formula	space group	case	theory	γ_surf [J m-2]
MgIrZn2	I-4m2, no. 119	(100) slab, 3.8 Å film	PBEsol	1.15